Computed values

compound & space group & functional & net magnetic moment [μB/atom] \\
\hline
CoCu intermetallic & Fd$\bar{3}$m & LDA & 0.7 \\